the francium barium chromium fluoride FrBa₂Cr₂F₁₁ in I4/mmm was studied in r²SCAN+U, where its EFG tensor eigenvalue V_zz for Fr equals -13.4 ×10²¹ V/m², its η_Q(Fr) equals 0.00, its EFG tensor eigenvalue V_zz for Ba equals -0.74 ×10²¹ V/m², its η_Q(Ba) equals 0.00, its Ba NQCC (absolute value) equals 4.24 MHz and its highest nuclear quadrupole resonance frequency of barium equals 2.12 MHz. the Pt-Sn-Bi compound Pt₃Sn₂Bi in Cmcm was studied in r2SCAN, where its reflectivity (450 nm) equals 57 %, its reflectivity (550 nm) equals 65 %, its reflectivity (633 nm) equals 66 % and its reflectivity (650 nm) equals 66 %. Within r2SCAN, the Nb-Ru-Al compound Nb₃Ru₄Al in P4/mmm is found to have a Ru–Al nearest-neighbor distance of 2.65 angstrom and a Nb–Ru nearest-neighbor distance of 2.68 angstrom. Within r2SCAN, the Au-Cu-Al compound Au₂CuAl in I4̄m2 is found to have a real part of the dielectric constant at a wavelength of 633 nm of -14 and an imaginary permittivity ε″ at 633 nm of 19. Within r²SCAN+U, the manganese scandium vanadium oxide MnSc₂VO₆ in P1 is found to have an EFG tensor eigenvalue V_zz for Mn of 3.70 ×10²¹ V/m², a η_Q(Mn) of 0.22, a Mn NQCC (absolute value) of 29.6 MHz, a highest nuclear quadrupole resonance frequency of manganese of 8.78 MHz, an EFG tensor eigenvalue V_zz for V of 6.04 ×10²¹ V/m² and a η_Q(V) of 0.06. Within r²SCAN+rVV10 shifted to the HSE06 gap, AgXe₂F₁₀P in I4/mcm is found to have a refractive index at 589 nm (E ⊥ c) of 1.93 and a real part of the refractive index for E ∥ c at 589 nm of 2.18. the Y-Cu-Ag compound Y₂Cu₃Ag in P4mm was studied in r2SCAN, where its ħω_p equals 4.28 eV, its root-mean-square Fermi velocity equals 5.78 ×10⁵ m/s, its product of electrical resistivity ρ and carrier mean free path λ equals 16.3 ×10⁻¹⁶ Ω m², its ħω_p,min equals 3.41 eV, its largest principal value of ω_p equals 4.65 eV and its resistivity–mean free path product along the best axis equals 13.9 ×10⁻¹⁶ Ω m². Within r2SCAN, CoPd5Cu6 in Immm is found to have an E_form of -0.07 eV atom⁻¹. Within r²SCAN+rVV10, the Ba-In-Bi compound Ba₄In₆Bi₇ in Im3̄m is found to have a reflectivity (450 nm) of 60 %, a reflectivity (550 nm) of 60 %, a reflectivity (633 nm) of 59 % and a reflectivity (650 nm) of 59 %. Within r2SCAN, the Nd-Au-Sn compound NdAuSn in P6₃/mmc is found to have an EFG tensor eigenvalue V_zz for Sn of -5.06 ×10²¹ V/m² and a η_Q(Sn) of 0.00. the barium scandium uranium oxide Ba₄ScU₃O₁₂ in C2/m was studied in r²SCAN+U, where its hole effective density of states (Nv) at 300 K equals 3.2e+20 cm⁻³, its energy offset ΔE to the next same-spin valence band equals 0.04 eV and its energy spacing ΔE between the α- and β-spin valence-band tops equals 2.78 eV. Within r2SCAN, the Sr-Sc-Ni compound Sr₂ScNi₉ in R3̄m is found to have a magnetisation μ_0M of 0.18 T and a spin polarization at E_F of -46 %. Within r2SCAN, the La-Mg-Sn compound La₂MgSn₂ in P4/mbm is found to have a ⟨ε_2^inter⟩ (800–2500 nm) of 18. the Au-Zn-Ga compound Au₇Zn₃Ga in C2/m was studied in r2SCAN, where its E_form equals -0.10 eV atom⁻¹. Within GW (G0W0@r²SCAN), anti-CdCl2-type Cs2O in R-3m is found to have a computed band gap E_g of 2.45 eV. Measurements on it find a band gap of 2.0 eV (n-type). the calcium magnesium indium sulfide CaMgIn₄S₈ in R3m was studied in r2SCAN, where its avg. Bader vol. (Ca) equals 14.8 Å³, its avg. Bader vol. (Mg) equals 5.8 Å³, its avg. Bader vol. (In) equals 16.7 Å³ and its avg. Bader vol. (S) equals 30.4 Å³.